DFT results

1. RuSbP (Pmn21), (110)-oriented surface, film 10.6 angstroms in thickness: r2SCAN work function 4.74 eV
2. TiCuGeSi (P4/nmm), (100) surface, 5.4 Å film: HSE06 work function 4.43 eV